r²SCAN predicts that SrPt2InSi [P4/nmm] has an electron occupation of the 5d subshell per platinum atom of 9.1, a Pt 5d-band center vs. EF (occupied states) of -3.71 eV, an electron occupation of the 5s subshell per indium atom of 1.2, an In 5s-band center vs. EF (occupied states) of -5.83 eV, an electron occupation of the 5p subshell per indium atom of 2.2 and an In 5p-band center vs. EF (occupied states) of -3.30 eV.
r²SCAN predicts that Dy3Cu4Sn4 [Immm] has an electron occupation of the 5p subshell per tin atom of 3.2 and a Sn 5p-band center vs. EF (occupied states) of -2.78 eV.